hybrid DFT (HSE06) gives a (100) slab of BaIn2O4 (space group P21/c, monoclinic) (top layer O, then BaIn, from the bulk band edges) a CBM depth below vacuum of 3.37 eV. r²SCAN+U predicts that a (010) slab of Co3Cr4(PO4)6 (space group P-1, triclinic) (top layer O (out of CrO3), then CrO2 (out of CrO3) and P, from the bulk band edges) has a CBM depth below vacuum of 4.15 eV. DFT (r2SCAN) gives a (110) slab of defect chalcopyrite zinc thiogallate (top layer a half layer of GaS2, then ZnGaS2, from the bulk band edges) a CBM depth below vacuum of 4.10 eV. hybrid DFT (HSE06) predicts that a (010) slab of La5O2NS4 (space group C2/m, monoclinic) (top layer La5O2NS4, then La5O2NS4, from the bulk band edges) has a CBM depth below vacuum of 2.15 eV. r²SCAN+U predicts that the (10-1) surface of Na3Mn2SbO6 (space group C2/m) (ending in O over Na3Mn2SbO4, from the bulk band edges) has a CBM depth below vacuum of 2.19 eV. r²SCAN+rVV10 gives a (102) slab of Cd2TeS (space group I-42d, tetragonal) (top layer Cd, then Cd2Te2S2, from the bulk band edges) a CBM depth below vacuum of 4.60 eV. hybrid DFT (HSE06) predicts that the (01-18) surface of SnSe2 (space group R-3m) (ending in Se (out of SnSe2) over SnSe (out of SnSe2) and SnSe2, from the bulk band edges) has a CBM depth below vacuum of 5.85 eV. In the lab, SnSe2 (P-3m1) shows an electron affinity of 5.18 eV (n-type). hybrid DFT (HSE06) gives the (01-11) surface of Nd2TeS2 (space group P-3m1) (ending in S over Nd, from the bulk band edges) (remark: 4f levels left out) a CBM depth below vacuum of 3.31 eV. DFT (r2SCAN) gives a (100) slab of perovskite LaTmO3 (top layer 2 O, then LaO, from the bulk band edges) (remark: 4f levels left out) a CBM depth below vacuum of 0.87 eV. r²SCAN+rVV10 predicts that the (110) surface of Ga4GeSb2Te (space group I-42m) (ending in half a plane of Sb over Ga, from the bulk band edges) has a CBM depth below vacuum of 4.49 eV. hybrid DFT (HSE06) gives a (31-1) slab of Sr2Ru3O8 (space group C2/m, monoclinic) (top layer O, then O and Ru, from the bulk band edges) a CBM depth below vacuum of 3.65 eV. r²SCAN+U predicts that a (001) slab of Ti3O5 (trititanium pentoxide) (space group C2/m, monoclinic) (top layer O, then Ti, from the bulk band edges) has a CBM depth below vacuum of 4.34 eV.